First-principles data

Calculations on a (110)-oriented PtTa surface (P4/mmm) (17.8 Å film) with r2SCAN+SOC yield a calculated band gap Eg of 0.00 eV. Experimentally, bulk PtTa (phase not stated) has a band gap of 0 eV (a metal, no gap). With HSE, we obtain for the (100) surface of Y2Rh2Au (P4/mbm) (7.1 Å film) a calculated band gap Eg of 0.00 eV. Calculations on a (100)-oriented Au2Ba8P surface (C2/m) (19.9 Å film) with HSE yield a calculated band gap Eg of 0.00 eV. With HSE, we obtain for a (101) thin film of Au2SiTe4 (about 10 Å thick (on the ordered crystal's own axes), with S for the outermost Te) a calculated band gap Eg of 0.00 eV. Calculations on a two-dimensional (2D) nanosheet of Ga3SeS2 (Cm) (2 layers) with HSE06+D3(BJ) yield a calculated band gap Eg of 2.72 eV. With HSE12s, we obtain for a (10-10) film of Rb2O (about 14 Å thick) a calculated band gap Eg of 0.89 eV. With optPBE-vdW, we obtain for a two-dimensional (2D) nanosheet of nickel dioxide (P63mc) (4 layers) a calculated band gap Eg of 0.91 eV. Calculations on a (010)-oriented Co3Fe2Mn surface (Cmmm) (12.0 Å film) with HSE yield a calculated band gap Eg of 0.00 eV.